DFT results

With r2SCAN, we obtain for Al2 C1 Te1 (I-42d) a mass density of 4.31 g/cm³, an E_hull (compound itself excluded from the hull) of 106 meV per atom and an E_coh of 4.53 eV atom⁻¹.

Calculations on RbCN3H4 (Pnma) with HSE06 yield a calculated direct gap E_g^dir of 5.41 eV and a calculated band-gap energy (incl. SOC) of 5.41 eV.

Calculations on Bi1 Ga1 O4 (Cmmm) with HSE06 yield a formation energy of -1.17 eV atom⁻¹.

Calculations on the (120) facet of Si4 Ti5 (Pnma) with PBEsol yield a surface formation energy of 2.26 J m-2.

Calculations on Li1 Nb8 O14 (Pbam) with r2SCAN (remark: with most of the surface rearranged) yield an elongation of the equilibrium crystal habit of 1.06, a particle flatness (Wulff model) of 1.22, a largest {hkl} Wulff area fraction of 42 %, a weighted surface energy of the Wulff shape of 1.099 J m-2, an E_form (5 nm NP) of -2.507 eV atom⁻¹ and a Wulff shape sphericity Ψ of 0.92.

With r2SCAN with independent particles and r2SCANh's gap, at 589 nm, we obtain for Li3 Nb8 O22 Tl1 (P1) (gap: own, wavelength: 589, thickness: 500) a sub-direct-gap refractive index n(589 nm) of 2.39 and an optical birefringence at λ = 589 nm (provided ħω is below the direct bandgap) of 0.105.

With HSE06, we obtain for Y3ZnN (Pnma) a calculated VBM–CBM gap of 0.00 eV.

With r2SCAN+U+rVV10, we obtain for CrTi2O5 (P-1) a mass density of 4.51 g/cm³ and an E_hull (compound itself excluded from the hull) of -1 meV per atom.

With r2SCAN+rVV10, harmonic, we obtain for hexagonal Na3Sb a r2SCAN-calculated lowest optical vibrational frequency at Γ (minus sign for imaginary modes) of 47 1/cm, a highest zone-centre mode frequency from r²SCAN, neglecting LO–TO splitting of 206 1/cm, a lowest phonon frequency at cell-doubling wave vectors from r2SCAN (negative values denote imaginary modes) of 31 1/cm, a r2SCAN most negative phonon frequency (0 if no imaginary modes) of -17 1/cm and a max. phonon freq. (r2SCAN) of 220 1/cm.

With r2SCAN, we obtain for zinc-blende BePo (F-43m) a mass density of 7.16 g/cm³, an E_hull (compound itself excluded from the hull) of -115 meV per atom and an E_coh of 3.11 eV atom⁻¹. Experiment gives it a density of 7.3 g/cm³ (sphalerite).

With r2SCAN+rVV10, we obtain for ordered Sb2Te2.5S0.5 (Cm) a formation energy of -0.13 eV atom⁻¹.

Calculations on Al8 In3 Lu1 P12 (P1) with r2SCAN yield a net magnetic moment μ of 0.00 μB per atom.

Calculations on the (110) facet of In1 O4 W1 (P2/c) with r2SCAN yield a surface formation energy of 0.39 J m-2.

Calculations on a H interstitial (H_i) in α-Bi2Mo3O12 with r2SCAN, against HSE06's band edges yield a ΔE_form(H_i, q = +1, E_F = E_VBM) for a H2 gas reservoir of -2.07 eV.

Calculations on the (112) surface of LiRu3Al4 (Pmmm) with r2SCAN yield a vacuum work function of 4.29 eV.

With r2SCAN, we obtain for Nb1 Ru2 Sm1 (P4/mmm) a mass density of 10.20 g/cm³, an E_hull (compound itself excluded from the hull) of 7 meV per atom and a Fermi-level density of states of 0.56 per eV per atom.

Calculations on TiTaAlC (P-3m1) with r2SCAN yield an area fraction of {0001} facets in the Wulff shape of 18.1 %.

Calculations on thortveitite-type Y2Si2O7 with r2SCAN yield a bulk modulus K of 148 GPa. When Y2Si2O7 (γ, P21/c) is measured, the bulk modulus is 112 GPa (ceramic).

With r2SCANh, we obtain for Rb12Li5AuAl6H36 (R-3) (no spin) a mass density of 2.73 g/cm³.

With r2SCAN, we obtain for the (0001) facet of Au6 Ca2 Sb1 (P-3) a surface formation energy of 0.57 J m-2.

With PBEsol, we obtain for La36 O72 Sb1 W5 (P-1) a calculated VBM–CBM gap of 0.00 eV.

Calculations on the (10-10) facet of Hf2 N1 Ti1 (P63/mmc) with r2SCAN yield a vacuum work function of 3.83 eV.

With r2SCAN+rVV10, we obtain for In7 Nb1 Se20 (P1) a volume per atom of 28.1 Å^3/atom.

Calculations on Mn2 Se4 Ti1 (Cm) with r2SCAN yield a net magnetic moment μ of 0.00 μB per atom.